Simulation summary

Task: estimate the DFT-PBE result for ordered Ga0.125Al0.875N (P3m1, trigonal).
Answer: lattice constant a 3.139 Å, lattice constant c 20.19 Å, density 3.571 g/cm³, mean distance to the nearest neighbour 1.909 Å, shortest distance from Al to its first shell of neighbours 1.904 Å and longest distance from Al to its first shell of neighbours 1.913 Å

Q: What does DFT-PBEsol give for Ca3Ag3PSb2 (P-6) (remark: doubtful)?
A: The shear modulus (Hill average) is 37.25 GPa, the Young's modulus (Hill average) is 93.95 GPa, the elastic constant C11 is 107.7 GPa, the elastic constant C12 is 35.58 GPa, the elastic constant C13 is 47.46 GPa and the elastic constant C33 is 115.8 GPa.

Task: estimate the hybrid DFT (HSE06) result for Cu3CdO4 (P3m1, trigonal).
Answer: largest spin moment on one atom 0.785 μB

Task: estimate the SCAN result for Cs2AuInI6 (P4/mmm).
Answer: density of states within about 0.2 eV of the Fermi level 0.103 states/eV per atom

Task: estimate the DFT-PBEsol result for Ga3AlAs4 (Cm) (+1% biaxial strain in the (001) plane, other dimensions held).
Answer: lowest optical phonon at the zone centre (negative if imaginary) 61.72 cm⁻¹

Task: estimate the DFT (r2SCAN) result for ordered PbZr0.5Ti0.5O3 (P4mm, tetragonal) (remark: doubtful: it includes the strain energy of another functional's geometry).
Answer: energy of formation -2.67 eV/atom

Q: What does DFT-PBEsol give for W3SiC4 (P-43m, cubic) (lattice parameters set to Sn3SiC4 values)?
A: The mean distance to the nearest neighbour is 2.065 Å and the mean distance from the W site to its 4 nearest neighbours is 2.129 Å.

Q: What does PET-MAD-S 1.6 (machine-learned potential) give for ordered Ga0.5Al0.5N (R3m, rhombohedral) (+3% biaxial strain in (0001), no Poisson relaxation)?
A: The energy relative to the unstrained cell is 29.60 meV/atom and the mean in-plane stress, positive in tension is 13.64 GPa.